Simulation summary

Crystal	Case	Functional	Remark	log10(k_rev/s⁻¹) at 300 °C, per site at unit coverages
the reaction MoF* → Mo* + F* on Mo(110) precovered with 8.9 C per nm²	1.12 nm² cell	harmonic transition-state theory on optB88-vdW//rev-vdW-DF2	the same calculation in rev-vdW-DF2 missed its lab check on clean surfaces' barriers; the surface itself rearranges; the layer rearranges into a lower form than its reference; the layer has a lower arrangement that the search missed; the barrier may be too high, as the path starts above the reactants' lowest state; the layer rearranges into a higher form than its reference, and a lower one may exist; may include a further rebuilding of the surface; the barrier may be too low, as DFT didn't follow the whole path	0.7
SiI transfer from adsorbed cyclo[CH(SiI)CHCHCHCH] to the Si-terminated IrSi(011) surface (indexed with b < a < c) to leave adsorbed Cp	-	harmonic transition-state theory on r2SCAN+rVV10//rev-vdW-DF2	the same calculation in rev-vdW-DF2 missed its lab check on barriers; an adsorbate has partly split; no saddle, as the path falls straight to the products; further bonds break past the saddle	13.1
formation of AlH2* and N(CH3)3* from AlH2(N(CH3)3)* on the (111)-oriented Rh surface	-	harmonic transition-state theory on optB88-vdW//rev-vdW-DF2	the same calculation in rev-vdW-DF2 missed its lab check on barriers; a bond is so stretched that an adsorbate may be little more than its pieces	6.9
reaction cyclo[CH2CH2CH2CH2CH2CH2]* → cyclo[CH2CH2CH2CH2CH2CH]* + H* on Al-terminated γ-TiAl(110)	-	harmonic transition-state theory on optB88-vdW//rev-vdW-DF2	the same calculation in rev-vdW-DF2 missed its lab check on barriers; a lower minimum than the products' lies just after the saddle	1.9